DFT results

When the tungsten molybdenum selenide WMoSe4 [Pmmn] (-0.5% biaxial strain in the (010) plane) is calculated with GFN1-xTB (tight binding), the volume per atom is 19.2 Å3/atom.
We ran SCAN on a sheet of W2SSe3 (+2% uniaxial strain in its plane, at right angles to a shortest lattice vector) and found that its average electron effective mass is 0.29 m_e.
When MoAl3 intermetallic [P4/mmm] (on the lattice of CoAl3) is calculated with DFT-LDA, the density of states within about 0.2 eV of the Fermi energy is 0.541 states/eV per atom and the avg. Fermi velocity vF is 5.299 10⁵ m/s.
When In2GaAlSe6 [P-6m2] is calculated with r2SCAN meta-GGA (remark: without LO-TO splitting), the highest phonon wavenumber at q = 0 (without LO–TO splitting) is 356 cm-1.
When Ge1 O8 Si1 Sn2 [Cmmm] (+2.4% uniaxial strain along [001]) is calculated with GW (G0W0 from PBE), the calculated minimum vertical band gap is 2.971 eV.
We ran LDA (VWN) on HfZr4O10 [I4/m] (+1% biaxial strain in the (100) plane) and found that its calculated minimum vertical band gap is 3.395 eV.
When NiCu2Al intermetallic [F-43m] (at 1.5 GPa) is calculated with GGA-PBEsol, the unit-cell parameter a is 5.688 Å, the mass density is 7.679 g/cc, the average nearest-neighbor distance is 2.463 Å, the shortest Al nearest-neighbour distance is 2.463 Å, the distance from aluminum to the furthest atom in its first coordination sphere is 2.463 Å and the relative change in volume ΔV/V0 is -0.876 %.
We ran DFT-LDA on CuAu-ordered InGaP2 [P-4m2] and found that its C33 is 120.1 GPa, its C44 is 54.53 GPa, its VRH Poisson's ratio is 0.280, its calculated Vickers hardness (empirical relation) is 6.334 GPa, its longitudinal sound velocity vl (polycrystalline) is 5.460 km s⁻¹ and its polycrystalline shear wave velocity is 3.019 km s⁻¹.
We ran GGA-PBEsol on Hf2Ag [Cmmm] and found that its mass density is 13.20 g/cc, its average nearest-neighbor distance is 2.963 Å, its unit-cell parameter a is 4.236 Å, its b is 12.87 Å and its c is 4.290 Å.
When the rubidium rhenium oxide RbRe2O6 [Fd-3m] is calculated with HSE06 hybrid DFT, the calculated energy gap is 0.00 eV.
When TiIn intermetallic [R-3m] is calculated with r2SCAN meta-GGA, the density of states within about 0.2 eV of the Fermi energy is 1.004 states/eV per atom and the avg. Fermi velocity vF is 2.888 10⁵ m/s.
When lead hafnium oxide (PbHfO3) [Amm2] is calculated with GLLB-SC, the average electron effective mass is 0.38 m_e.